DFT results

Li2Sc2PdPtAl2 [P-4m2] | r²SCAN | CIE 1976 lightness 74 | CIELAB a* (+ red, − green) 7 | CIELAB b* (+ yellow, − blue) -3 | chroma C* 8
Y2Zn5Al [Cmcm] | r²SCAN | CIE 1976 lightness 77 | CIELAB a* (+ red, − green) 1 | CIELAB b* (+ yellow, − blue) 5 | chroma C* 5
Mg5AuZn2 [I4/mcm] | r²SCAN | CIE 1976 lightness 94 | CIELAB a* (+ red, − green) 0.00 | CIELAB b* (+ yellow, − blue) 2 | chroma C* 2
Mg2Pd3Pt4 [C2/m] | r²SCAN | CIE 1976 lightness 84 | CIELAB a* (+ red, − green) 0.00 | CIELAB b* (+ yellow, − blue) 3 | chroma C* 3
TaRh2Au [P4/mmm] | r²SCAN | CIE 1976 lightness 82 | CIELAB a* (+ red, − green) 0.00 | CIELAB b* (+ yellow, − blue) -3 | chroma C* 3
alpha-tantalum hemicarbide [P-3m1] | r²SCAN | CIE 1976 lightness 76 | CIELAB a* (+ red, − green) 0.00 | CIELAB b* (+ yellow, − blue) 3 | chroma C* 3
BiScTaO6 [P42nm] | r²SCAN | CIE 1976 lightness 52 | CIELAB a* (+ red, − green) 5 | CIELAB b* (+ yellow, − blue) 12 | chroma C* 13
Ca2Pt4SnSb3 [P-4m2] | r²SCAN | CIE 1976 lightness 75 | CIELAB a* (+ red, − green) 0.00 | CIELAB b* (+ yellow, − blue) 12 | chroma C* 12
Nb5Rh [Cmmm] | r²SCAN | CIE 1976 lightness 85 | CIELAB a* (+ red, − green) 1 | CIELAB b* (+ yellow, − blue) 7 | chroma C* 7
In2TiTa2S6 [C2/m] | r²SCAN | CIE 1976 lightness 67 | CIELAB a* (+ red, − green) -2 | CIELAB b* (+ yellow, − blue) 5 | chroma C* 6
Ni9InSi2 [P4/mmm] | r²SCAN | CIE 1976 lightness 86 | CIELAB a* (+ red, − green) -2 | CIELAB b* (+ yellow, − blue) 7 | chroma C* 7
Hf2CuGa [Amm2] | r²SCAN | CIE 1976 lightness 73 | CIELAB a* (+ red, − green) 4 | CIELAB b* (+ yellow, − blue) 9 | chroma C* 10